Simulation summary

scalar-relativistic r2SCAN gives an isolated pair of neutral Ca and In atoms (lowest electronic state found, positive if the In end is positive) a dipole moment (2 Å apart) of -2.33 D, a dipole moment (2.2 Å apart) of -3.00 D, a dipole moment (2.4 Å apart) of -3.73 D, a dipole moment (2.6 Å apart) of -4.32 D and a dipole moment (2.8 Å apart) of -2.00 D.

PBE0-D3(BJ)//ωB97X-D3(BJ) gives the gas-phase ion-pair formation e⁻ + InO(OH) → InO⁺ (as loosely held pieces) + OH⁻ + e⁻ (remark: not checked against measurements) a thermochemical threshold energy at 0 K of 10.14 eV.

LAK + Boltzmann transport with a constant mean free path gives LaNiGa2 (Cmmm) (r2SCAN structure, axes a < c < b) (remark: not checked against measurements) a transverse orbital magnetoresistance Δρ/ρ (averaged over three axes, with field times mean free path at 100 T nm) of 2.3 %, a transverse orbital magnetoresistance Δρ/ρ (averaged over three axes, with field times mean free path at 1000 T nm) of 54 %, a longitudinal orbital magnetoresistance Δρ/ρ (averaged over three axes, with field times mean free path at 100 T nm) of 1.3 % and a longitudinal orbital magnetoresistance Δρ/ρ (averaged over three axes, with field times mean free path at 1000 T nm) of 26 %.

r2SCAN ΔSCF on r2SCAN+rVV10 geometries gives a surface O atom (bonded to 2 Al, and to Al of the adsorbate; 0.1 Å above the adsorbate-free surface's top heavy atom; one of 2 alike) beside reacted AlMe2Cl (split into C2H6Al (on Al and O) and Cl (on Al)) on bare a-Al2O3 (coverage 0.90 per nm²) (remark: its lab check passed, but had no case like this; one small patch, and a learned potential made the glass; other products may be lower) a core-level O 1s binding energy (from the vacuum level of the adsorbate-free surface, calibrated to one measured line) of 537.28 eV, a core-level O 1s binding-energy shift (relative to the substrate's own line) of 0.41 eV, an initial-state part of the O 1s shift (relative to the substrate's own line) of 0.30 eV and a final-state (screening) part of the O 1s shift (relative to the substrate's own line) of 0.11 eV.

r2SCAN+rVV10 gives the reaction B-C + H2 → B-H + H-C of one molecule with one B-C bond in amorphous SiBCN with 8% H (modelled as Si28B24N54C8H10) (at one 1.55 Å bond picked as typical, with the attacked B bonded to 2 N and 1 C, and the leaving C to 2 B and 2 Si at angles of 99°, 111° and 118° to the bond, in the product) (remark: the glass is a bond-switching model) a Bader charge of the attacked B of 2.13 e, a Bader charge of the leaving C of -2.11 e, a Bader charge of the molecule's attacking H of -0.62 e and a Bader charge of the transferred H of 0.00 e.

r2SCAN+rVV10 predicts that MeOH adsorbed on TiN(111), with a full layer of O in the places of the next N (coverage 1.08 per nm², intact) (remark: an idealized termination) has a shortest bond from adsorbate O to surface Ti of 2.22 Å, a largest change in C-O bond length on adsorption of 0.020 Å, a largest change in O-H bond length on adsorption of 0.005 Å and a largest change in C-H bond length on adsorption of -0.005 Å.

LAK on r2SCAN geometries gives an O atom (neighbours Zn at 2.06 Å (which has 5 O), In at 2.15 Å (5 O), In at 2.24 Å (6 O), In at 2.40 Å (5 O); 3.84 Å from the defect) at an O vacancy (charge 0; the missing O was bonded to 4 In; nearest metals In at 1.8 Å, In at 2.0 Å, In at 2.8 Å, In at 2.8 Å and In at 3.7 Å) in amorphous In-Zn oxide (In:Zn = 5:1) (remark: such values missed their lab check; a learned potential made the glass; the structure isn't a minimum in HSE06; it may ionize in a larger cell; includes a lasting rearrangement of the glass) a quadrupole coupling C_Q of ¹⁷O of -0.73 MHz and a field-gradient asymmetry η of 0.71.

ωB97M-V//ωB97X-D3(BJ) gives gaseous B(CH2)(CH3)2 a ground-state spin multiplicity of 2.

LC-ωPBE-D3(BJ)/SMD//B3LYP-D4 with no outer waters gives the aqueous conversion of [SiO(H2SiO4)(H3SiO4)(OH)]²⁻ (tetrahedral, singlet, ligand bound by 2 O, protonated at O ×5) to [Si(H2SiO4)2(OH)2]²⁻ (tetrahedral, singlet, ligand bound by 2 O, protonated at O ×4) (balanced by liquid water; ligand, in any protonation state: silicate) (remark: not checked against measurements) a standard Gibbs energy change at 25 °C of 9.7 kJ/mol.

PBEsol on r2SCAN+rVV10 geometries gives a shorted FeCAP made of (001)-oriented Pca21 Hf0.5Zr0.5O2 and Mo(110) electrodes (8 cation planes thick, ordered alloy, bcc Mo strained to fit the film, abrupt single-domain model, polarization counted from cubic fluorite, with Ti in place of all the outermost cations at its top interface, polarized away from the top interface) (remark: the same calculation in HSE06 missed its lab check) an electron barrier (interface that the polarization points away from) of 1.09 eV, an electron barrier (interface that the polarization points toward) of 1.27 eV, a hole barrier (interface that the polarization points away from) of 2.96 eV and a hole barrier (interface that the polarization points toward) of 2.77 eV.

HSE06 on r2SCAN geometries predicts that a Ga atom (bonded to 5 O at 1.84 to 2.02 Å) in non-crystalline Ga2O3 (defect-free, quenched sample 1) (remark: such values missed their lab check; a learned potential made the glass) has a quadrupole coupling C_Q of ⁷¹Ga of -20.9 MHz.

r²SCAN predicts that the bcc Mo(110) / Pd3Si-terminated Fe2P-type Pd2Si(0001) junction (listed from the bottom up, matched at 21:4 surface cells, strained by up to 1.6%, each crystal's close-packed rows turned from the last one's by 14°) (remark: an idealized interface) has an interlayer spacing (between the lower Mo and the upper Pd2Si) of 2.24 Å, a shortest Mo-Si distance (between the lower Mo and the upper Pd2Si) of 2.44 Å and a shortest Mo-Pd distance (between the lower Mo and the upper Pd2Si) of 2.57 Å.

RPBE predicts that interstitial O in the Σ5 (310)[001] symmetric tilt GB of CaF2-structured CoSi2 (one solute atom per 0.89 nm²) (remark: not checked against measurements; the host has moments that may be an artifact; the fracture surfaces are metastable) has a Rice-Wang change in the work of separation per solute atom (negative if embrittling) (solute left where the cleavage finds it) of -0.73 eV.

r²SCAN gives an Ir_Al center in cubic Al3Sc (Pm-3m) (remark: not checked against measurements) a solution energy (against bulk Ir and bulk Al) of -1.40 eV.

binary-encounter-Bethe (BEB) theory on Hartree-Fock orbitals with an ωB97M-V threshold gives gaseous MoH(CO)5 (name: pentacarbonylhydridomolybdenum) (remark: not checked against measurements; its ionization threshold is unsure; Hartree-Fock's electronic state may differ from DFT's) a total electron-impact ionization cross section at 10 eV of 0.350 Å², a total electron-impact ionization cross section at 12 eV of 1.12 Å², a total electron-impact ionization cross section at 15 eV of 2.35 Å², a total electron-impact ionization cross section at 20 eV of 4.74 Å², a total electron-impact ionization cross section at 30 eV of 10.2 Å² and a total electron-impact ionization cross section at 50 eV of 15.4 Å².

RPBE//rev-vdW-DF2 predicts that Ti(C2H5)F3 adsorbed on Al-terminated γ-TiAl(110) (remark: the same calculation in rev-vdW-DF2 missed its lab check) has a formation energy (against Ti(s), CH4(g), HF(g) and H2(g)) of -3.90 eV.